Task: estimate the DFT-r2SCAN result for Co substituting for Al at the Σ3 (112)[1-10] symmetric tilt grain boundary in L12 Al3Sc (substituting on the most open Al site, one solute atom per 1.64 nm²) (remark: not checked against measurements).
Answer: segregation energy relative to a substitutional site in bulk Al3Sc (negative = favorable segregation) 0.39 eV

Task: estimate the DFT-r2SCAN result for Cu in place of Sc at the Al3Sc(111) / TaN(0001) (WC-type, N-terminated) coincidence interface (one solute atom per 0.87 nm², matched at 1:4 surface cells, rotated by 0°, TaN strained by -1.6% and -1.6%) (remark: not checked against measurements; an idealized interface, with no sites tried inside the TaN).
Answer: solute segregation energy to the energetically preferred site from a substitutional site in bulk Al3Sc (negative if bound) -0.56 eV

Q: What does DFT-r2SCAN give for Cu substituting for Sc at the coincidence interface of Al3Sc(111) with Si-terminated 3C-SiC(111) (substituting on the most compressed Sc site, one solute atom per 1.16 nm², matched at 4:13 surface cells, rotated by 13.9°, SiC strained by 4.1% and 4.1%) (remark: not checked against measurements; an idealized interface, with no sites tried inside the SiC)?
A: The segregation energy relative to a substitutional site in bulk Al3Sc (negative = favorable segregation) is -1.53 eV.